- Ba8Pt5 [Amm2], (031) surface, ending in half a plane of Ba over Pt and Ba and, on the other side, ending in half a plane of Ba over Ba and Ba: DFT (r2SCAN) mean surface energy 0.48 J/m², mean tensile surface stress averaged over directions 0.1 N/m
- Ba6Ag2N [P21/c], (010) surface, ending in Ba over Ba: DFT (r2SCAN) mean surface energy 0.46 J/m², mean tensile surface stress averaged over directions 0.3 N/m
- (10-1)-oriented monoclinic Sn2TeSe6 surface [C2/m], terminated by half a plane of Se, with half a plane of Se, Sn, Se and Sn beneath and, on the other side, Se-terminated, with half a plane of Se, Te, half a plane of Se and Sn beneath: r2SCAN+rVV10 mean surface energy 0.30 J/m², mean tensile surface stress averaged over directions 0.2 N/m
- (111)-oriented L21 Cu2MnAl surface, terminated by half a plane of Cu, with Mn beneath and, on the other side, terminated by half a plane of Cu, with Al beneath: DFT (r2SCAN) mean surface energy 1.87 J/m², mean tensile surface stress averaged over directions 1.4 N/m